Computed values

Within r2SCAN, ScNa3As2 (space group Cmmm) (P = 8 GPa) is found to have a cell volume per atom of 24.4 Å^3/atom.

Within Tersoff (force field), Ge5Si3 (space group Pmm2) (-1.5% uniaxial strain along [100]) is found to have a cell volume per atom of 21.4 Å^3/atom.